Computed values

Calculations on the reaction O-H* + SiH2(NHtBu)2 → O-SiH(NHtBu)2* + H2 (first ligand exchange) on α-cristobalite SiO2(101) with 4.9 single silanols per nm² (1.63 nm² cell) with rev-vdW-DF2//r²SCAN+rVV10 (remark: r2SCAN+rVV10 missed its lab check on barriers) yield an activation barrier (from the adsorbed state) of 1.47 eV, a transition-state energy (relative to the separated reactants) of 0.32 eV, a reverse barrier (from the adsorbed products) of 2.36 eV and an overall barrier (largest rise from any state to a later one, desorption included) of 1.47 eV.

With ωB97X-D3(BJ), we obtain for gaseous IrH3 (name: iridium trihydride) a harmonic wavenumber (mode 1 of 6 in ascending order) of 755 cm-1, a harmonic wavenumber (mode 2 of 6 in ascending order) of 756 cm-1, a harmonic wavenumber (mode 3 of 6 in ascending order) of 759 cm-1, a harmonic wavenumber (mode 4 of 6 in ascending order) of 2431 cm-1, a harmonic wavenumber (mode 5 of 6 in ascending order) of 2431 cm-1 and a harmonic wavenumber (mode 6 of 6 in ascending order) of 2483 cm-1.

With RPBE//rev-vdW-DF2, we obtain for atomic O adsorbed on Ir(111) precovered with 1.2 (MeCp) per nm² (cell cross-section 1.61 nm^2) (remark: the same calculation in rev-vdW-DF2 missed its lab check on clean surfaces) a formation energy (against H2O(g) and H2(g)) of 0.89 eV.

With PBEsol on HSE06 geometries, we obtain for interstitial Ga in wurtzite GaN (P63mc) (charge +2, spin 1/2, about C3v symmetry, nucleus: N with 4 Ga at 1.95 to 1.97 Å, 2.73 Å from the atom with the most spin, mean of 3 alike) an isotropic ¹⁴N hyperfine coupling a of 30.2 MHz, an axial ¹⁴N hyperfine coupling b (A∥ = a + 2b) of 3.35 MHz, a quadrupole coupling eQVzz/h of ¹⁴N of 0.52 MHz and a net spin on the atom (in its Voronoi cell) of 0.074 electrons.

With PBEsol, we obtain for random substitution of nitrogen by oxygen in TaN (tantalum nitride) (Fm-3m, No. 225) (12.0 defects per 100 lattice sites, i.e. 24% of the N sublattice) (remark: the perfect host distorts too; the lattice partly rebuilt itself on relaxing; a cell changed shape, which a film might not allow) a density of 14.7 g/cm³ and a volume change from the perfect crystal with as many sites (uncertain by 0.5 points or more) of 5.1 %.

Calculations on gaseous SiF (name: fluorosilylidyne radical) with binary-encounter-Bethe (BEB) theory on Hartree-Fock orbitals with an ωB97M-V threshold (remark: not checked against measurements) yield an electron-impact ionization rate coefficient (Maxwellian electrons, kT = 2 eV) of 5.7e-16 m³/s, an electron-impact ionization rate coefficient (Maxwellian electrons, kT = 3 eV) of 2.7e-15 m³/s, an electron-impact ionization rate coefficient (Maxwellian electrons, kT = 5 eV) of 1.1e-14 m³/s and an electron-impact ionization rate coefficient (Maxwellian electrons, kT = 10 eV) of 4.1e-14 m³/s.

Calculations on the gas-phase electron-impact dissociative ionization e + BCl(PH3) → BCl⁺ + PH3 + 2e with CCSD(T)//ωB97X-D3(BJ) (remark: not checked against measurements; a ground state's spin is unsure; the neutral has a lower form) yield a thermochemical threshold energy at 0 K of 10.00 eV.

With r²SCAN-D4/SMD//B3LYP-D4, we obtain for the aqueous cleavage of the Ga-N bond of Ga(OH)2(H2O)-NHGa(OH)2(H2O) (a cluster model of GaN) by Cl⁻ (3 further explicit waters, etchant at 1 mol/L, an alternative to the lowest path found, direct path with no adduct) (remark: this method missed its lab check; the metal has fewer neighbors than in many solids, so may react far more easily than its film; the metal may hold too few waters; ωB97M-V's barriers on metals are below measured ones; forms with a further bridge, which can be much lower, were left out) a Gibbs energy barrier at 25 °C (largest rise from the reactants or any minimum reached first) of 51.9 kJ/mol.